r²SCAN predicts that an In atom (bonded to 6 O; 3.90 Å from the defect) at an O vacancy holding two H (charge 0; as two H on metals; the missing O was bonded to 1 Ga and 3 Zn; nearest metals Zn at 1.7 Å, Zn at 1.9 Å, Zn at 2.5 Å, Ga at 3.1 Å and In at 3.4 Å) in amorphous InGaZnO4 (remark: not checked against measurements; a learned potential made the glass; with the core hole its sign may differ) has an In 1s XPS binding energy shift (initial-state approximation) referenced to the mean of all In sites in the defect-free film of -0.24 eV and an initial-state ΔBE(In 1s) vs. the same atom without the defect of -0.18 eV.